Calculations on BaLaCrO₄ (#107) with r2SCAN+U shifted to the HSE06 gap yield a direct absorption edge (α = 1 μm⁻¹) of 4.45 eV, a calculated offset of the absorption onset above the band gap of 0.63 eV, a direct absorption edge (α = 10 μm⁻¹) of 5.29 eV, a direct absorption coefficient at 589 nm of 0.00 per μm and a limiting efficiency of a 0.5-micrometre-thick solar cell based on the direct absorption spectrum of 0.0 %. With r2SCAN+rVV10 shifted to the HSE06 gap, we obtain for RbSrNpBr₆ (#163) a direct absorption edge (α = 1 μm⁻¹) of 5.01 eV, a calculated offset of the absorption onset above the band gap of 1.22 eV, a direct absorption edge (α = 10 μm⁻¹) of 5.14 eV, a direct absorption coefficient at 589 nm of 0.00 per μm and a limiting efficiency of a 0.5-micrometre-thick solar cell based on the direct absorption spectrum of 0.0 %. With r2SCAN+rVV10 shifted to the HSE06 gap, we obtain for C₁₀H₁₂N₂O₁₀Zn₂ (#14) a direct absorption edge (α = 1 μm⁻¹) of 4.62 eV, a calculated offset of the absorption onset above the band gap of 0.17 eV, a direct absorption edge (α = 10 μm⁻¹) of 5.53 eV, a direct absorption coefficient at 589 nm of 0.00 per μm and a limiting efficiency of a 0.5-micrometre-thick solar cell based on the direct absorption spectrum of 0.0 %. Calculations on C10H22N4S2 (P21/c) with r2SCAN+rVV10 shifted to the HSE06 gap yield a direct absorption edge (α = 1 μm⁻¹) of 5.44 eV, a calculated offset of the absorption onset above the band gap of 0.12 eV, a direct absorption edge (α = 10 μm⁻¹) of 5.77 eV, a direct absorption coefficient at 589 nm of 0.00 per μm and a limiting efficiency of a 0.5-micrometre-thick solar cell based on the direct absorption spectrum of 0.0 %. Calculations on CaBi2S2F4 (I4/mmm) with r2SCAN shifted to the HSE06 gap yield a direct absorption edge (α = 1 μm⁻¹) of 3.07 eV, a calculated offset of the absorption onset above the band gap of 0.24 eV, a direct absorption edge (α = 10 μm⁻¹) of 3.29 eV, a direct absorption coefficient at 589 nm of 0.00 per μm and a limiting efficiency of a 0.5-micrometre-thick solar cell based on the direct absorption spectrum of 3.5 %. With r2SCAN shifted to the HSE06 gap, we obtain for Pb₂Ti₄O₉F₂ (#12) a direct absorption edge (α = 1 μm⁻¹) of 4.34 eV, a calculated offset of the absorption onset above the band gap of 0.60 eV, a direct absorption edge (α = 10 μm⁻¹) of 4.67 eV, a direct absorption coefficient at 589 nm of 0.00 per μm and a limiting efficiency of a 0.5-micrometre-thick solar cell based on the direct absorption spectrum of 0.0 %. Calculations on PbFe₃(CO₃)₄ (#5) with r2SCAN+U shifted to the HSE06 gap yield a direct absorption edge (α = 1 μm⁻¹) of 3.89 eV, a calculated offset of the absorption onset above the band gap of 0.22 eV, a direct absorption edge (α = 10 μm⁻¹) of 5.56 eV, a direct absorption coefficient at 589 nm of 0.00 per μm and a limiting efficiency of a 0.5-micrometre-thick solar cell based on the direct absorption spectrum of 0.2 %. Calculations on layered antiperovskite Li₇O₂Br₃ (#139) with r2SCAN shifted to the HSE06 gap yield a direct absorption edge (α = 1 μm⁻¹) of 6.23 eV, a calculated offset of the absorption onset above the band gap of 0.29 eV, a direct absorption edge (α = 10 μm⁻¹) of 6.39 eV, a direct absorption coefficient at 589 nm of 0.00 per μm and a limiting efficiency of a 0.5-micrometre-thick solar cell based on the direct absorption spectrum of 0.0 %.